formula & symmetry & system & theory & remark & result \\
\hline
bixbyite In$_{2}$O$_{3}$ & Ia$\bar{3}$ & Ir atom occupying an In lattice site, charge +1, spin 1/2, on the In site with 6 O at a mean 2.18 Å, about Ci symmetry, nucleus: In with 6 O at 2.13 to 2.24 Å, 3.35 Å from the atom with the most spin, mean of 2 alike & PBEsol on HSE06 geometries & the isotropic part lacks core polarization & isotropic hyperfine coupling constant a$_{iso}$ for ¹¹⁵In -29.7 MHz; axial component of the ¹¹⁵In hyperfine tensor, (A∥ − a$_{iso}$)/2 0.35 MHz \\
amorphous In-Zn oxide (In:Zn = 2:1) & - & O atom (neighbours In at 2.09 Å (which has 5 O), In at 2.17 Å (5 O), In at 2.19 Å (6 O), In at 2.35 Å (6 O)), defect-free, quenched sample 7, 1 eV broadening, energy scale calibrated to ZnO's measured peak & r2SCAN with half a core hole & such values missed their lab check; a learned potential made the glass & rising-edge energy at 0.25 Mb in the O K-edge absorption spectrum 531.51 eV; spectral centroid E$_{c}$ of the oxygen K-edge absorption in the range 528 to 548 eV 538.42 eV; O K-edge NEXAFS peak position (1st of 2) 533.5 eV; E$_{peak}$ (O K-edge XAS, 2nd of 2 peaks) 536.1 eV \\